Calculated properties

Task: estimate the DFT (r2SCAN) result for NaGaBr4 [I41/a].
Answer: optical permittivity ε_opt 3.23

Q: What does DFT (r2SCAN) give for alpha-BaZr(PO₄)₂ [C2/m, No. 12]?
A: The optical permittivity ε_opt is 2.89, the frequency of the lowest-lying optical mode is 43 cm-1, the wavenumber of the highest vibrational mode at the Brillouin zone center with TO–LO splitting is 1191 cm-1, the maximum refractive index n over all polarization directions is 1.72 and the max. principal BEC of Zr is 5.81 e.

Task: estimate the DFT (r2SCAN) result for Na₃Y(BO₃)₂ [P2₁/c, No. 14].
Answer: optical permittivity ε_opt 2.64, lowest optical phonon frequency ω_opt(Γ) 64 cm-1, wavenumber of the highest vibrational mode at the Brillouin zone center with TO–LO splitting 1419 cm-1 and average frequency ω_avg of the polar lattice vibrations 116 cm-1

Task: estimate the hybrid DFT (HSE06) result for BaHgO₂ [P6₃/mmc, No. 194].
Answer: optical permittivity ε_opt 3.27, lowest optical phonon frequency ω_opt(Γ) 13 cm-1 and wavenumber of the highest vibrational mode at the Brillouin zone center with TO–LO splitting 727 cm-1